Calculated properties

Within PET-OMAD-S (machine-learned potential), L12 PdAu3(1 1 1) in Pm-3m, cubic (9.5 Å slab) is found to have a surface energy of 1.14 J/m2.

Within DFT (r2SCAN), Hf1 N6 Ti4 Zr1(1 0 0) in C2/m, monoclinic (4.6 Å slab) (remark: doubtful: it includes the strain energy of another functional's geometry) is found to have a surface energy of 3.15 J/m2.